Computed values

When the (10-10) surface of Sr2Au3Ga6 (space group P-62m) (20.3 Å film) is calculated with DFT-r2SCAN, the workfunction is 3.42 eV.

We ran DFT-r2SCAN on a (110)-oriented surface of Ca3AgIn2 (space group P4/mmm, #123) (13.1 Å slab) and found that its mean nearest-neighbor separation is 3.187 Å, its z_max − z_min of the slab's atomic positions is 11.09 Å and its shortest interatomic distance is 3.012 Å.

When tungsten substituting for niobium in Nb2Pd9Bi (space group P4/mmm, #123) (1/4 substitution) is calculated with r²SCAN+SOC, the near-Fermi-level density of states (DOS, window half-width ≈ 0.4 eV) is 0.741 states/eV per atom.

We ran DFT-PBEsol on a (010)-oriented surface of ordered Si0.5Ge0.25Sn0.25 (space group Fmm2, #42) (H-terminated 14.5 Å slab) and found that its ionisation energy is 4.23 eV.

When a (10-10)-oriented surface of Y2CuAl3 (space group P63/mmc, #194) (9.5 Å slab) is calculated with DFT-PBEsol, the surface energy is 1.39 J/m^2.

We ran DFT (LDA) on a (11-20)-oriented slab of Cs3K2AuAs2 (approximately 9 Å thick, indexed in the unit cell of the ordered structure) and found that its ionisation energy is 2.54 eV.

We ran SevenNet-0 (machine-learned potential) on a neutral oxygen monovacancy in MgLaNO (space group Pmc21, #26) (32-atom cell, chemical potentials of the pure elements) and found that its ΔEf is 5.62 eV.

We ran optB88-vdW on Mg4PtPdGe2 (space group P-6m2) (remark: doubtful: it includes the strain energy of another functional's geometry) and found that its formation energy is -0.42 eV atom⁻¹.

When a (100)-oriented surface of Ba2As (space group I4/mmm, #139) (9.8 Å slab) is calculated with DFT-PBEsol, the mean nearest-neighbor separation is 3.259 Å, the z_max − z_min of the slab's atomic positions is 9.153 Å and the shortest interatomic distance is 3.155 Å.

When a (100)-oriented surface of PrCoGe (space group P4/nmm, #129) (4.1 Å slab) is calculated with PBEsol+SOC, the surface energy is 1.25 J/m^2.

When gallium substituting for silicon in TiOsRuSi (space group F-43m, #216) (1/8 substitution) is calculated with DFT-HSE06, the calculated widest DOS gap near the Fermi level EF is 0.628 eV and the calculated E_gap (HOMO-LUMO) is 0.000 eV.

We ran DFT-r2SCAN on tungsten substituting for chromium in CrMnRh4Al2 (space group P4/mmm, #123) (1/4 substitution) and found that its energy of substitution is 0.33 eV.

When Pt5Se3S (space group P1) is calculated with DFT-PBEsol, the near-Fermi-level density of states (DOS, window half-width ≈ 0.4 eV) is 0.323 states/eV per atom and the mixing energy relative to Pt5Se4 and Pt5S4 in the P21/c structure is 4.239 meV atom⁻¹.

We ran vdW-DF-cx on Pb substituting for Ta (3-fold site) in Ba5Ta4O15 (space group P-3m1) (1 in 4) and found that its total magnetic moment per cell is 1.001 μB and its maximum local spin moment is 0.283 μB.

When a neutral gallium monovacancy in Ca2AuGa (space group Fm-3m, #225) (32-atom cell, chemical potentials of the pure elements) is calculated with DFT-PBEsol, the ΔEf is 0.59 eV.

We ran DFT-PBEsol on a (001)-oriented surface of UWC2 (space group Pnma, #62) (5.5 Å slab) and found that its near-Fermi-level density of states (DOS, window half-width ≈ 0.2 eV) is 1.180 states/eV per atom.

When Mn2Ta2O7 (space group C2/m, #12) is calculated with r²SCAN50 (remark: not the ground state), the calculated widest DOS gap near the Fermi level EF is 7.755 eV, the calculated E_gap (HOMO-LUMO) is 7.755 eV and the maximum local spin moment is 4.476 μB.

When bismuth substituting for antimony in La5Ir2Sb (space group Fmmm, #69) (1/4 substitution) is calculated with rMS-RPBEl, the near-Fermi-level density of states (DOS, window half-width ≈ 0.4 eV) is 0.894 states/eV per atom.

When a neutral Be-on-W antisite in Be12W (space group I4/mmm) (52-atom cell) is calculated with DFT-r2SCAN, the average outward displacement of the defect's nearest neighbors is 0.024 Å and the largest displacement of a host atom is 0.048 Å.

When PbMn2Cl6 (space group P-31m, #162) is calculated with DFT (LDA) (remark: doubtful), the me* is 1.32 m₀.

When a neutral N vacancy (site 3 of 8) in Ta2W5MoN8 (space group P1) (32-atom cell, from the pure elements) is calculated with DFT-PBEsol, the ΔEf is 0.33 eV.

When a neutral hydrogen interstitial in ordered In0.375Ga0.625N (space group Cm, #8) (32 atoms/cell) is calculated with WC, the calculated widest DOS gap near the Fermi level EF is 0.739 eV and the calculated E_gap (HOMO-LUMO) is 0.000 eV.

We ran rev-vdW-DF2 on P substituting for S (site 4 of 4) in ZrSn3S8 (space group P-3m1) (1 in 24) (remark: doubtful) and found that its calculated widest DOS gap near the Fermi level EF is 0.297 eV.

When tellurium substituting for selenium (next to 4 Zn) in CdZn7S6Se2 (space group P1, #1) (1/4 substitution) is calculated with MS0 (remark: doubtful: it includes the strain energy of another functional's geometry), the energy of substitution is 0.84 eV.